DFT results

formula  case  theory  result
monoclinic (P21/c) ZrO2 with Sn on 6.25% of the cation sites  clamped to the polar phase's (001) plane at 0% biaxial strain, in its own lowest orientation, one quasi-random Zr30Sn2O64 cell  r2SCAN+rVV10  average Bader charge of Sn 2.60 e; average Bader charge of Zr 2.68 e; average Bader charge of O -1.34 e
Sn-substituted Pca2₁ Hf0.5Zr0.5O2, 6.25% of cation sites  (111) film, in-plane biaxial strain +2%, a single quasi-random Hf15Zr15Sn2O64 configuration  r2SCAN+rVV10  average Bader charge of Sn 2.58 e; average Bader charge of Hf 2.73 e; average Bader charge of Zr 2.69 e; average Bader charge of O -1.35 e